DFT results

crystal	case	method	remark	initial-state O 1s core-level binding energy shift relative to the O average in the defect-free film [eV]	change in the atom's initial-state O 1s binding energy on introducing the defect [eV]
amorphous Ga-Zn oxide (Ga:Zn = 1:5)	O atom (bonded to 4 Zn; 2.42 Å from the defect) at an O vacancy holding one H (charge -1; as H on metal; the missing O was bonded to 1 Ga and 3 Zn; nearest metals Ga at 1.7 Å, Zn at 1.8 Å, Zn at 2.3 Å, Zn at 2.6 Å and Zn at 3.1 Å)	r²SCAN	not checked against measurements; a learned potential made the glass; it may ionize in a larger cell; metals trap two of the electrons, and in HSE06 such forms are almost never as stable as charge +1; without the cell's charged background, about 0.2 eV higher per unit of positive charge; with the core hole its sign may differ	-0.40	0.04
amorphous In-Zn oxide (In:Zn = 2:1)	O atom (bonded to 2 In and 2 Zn; 2.58 Å from the defect) at an O vacancy holding one H (charge -1; as H on metal; the missing O was bonded to 4 In; nearest metals In at 2.0 Å, In at 2.2 Å, In at 2.3 Å, In at 2.6 Å and Zn at 3.5 Å)	r²SCAN	not checked against measurements; a learned potential made the glass; it may ionize in a larger cell; metals trap two of the electrons, and in HSE06 such forms are almost never as stable as charge +1; without the cell's charged background, about 0.2 eV higher per unit of positive charge; with the core hole its sign may differ	-0.01	0.26